DFT results

r²SCAN predicts that BeSiP₂ in I-42d, no. 122 (spin polarization neglected) has an E_f of -0.45 eV/atom.

HSE gives pyrochlore Lu₂Ge₂O₇ in Fd-3m, no. 227 an E_f of -2.68 eV/atom.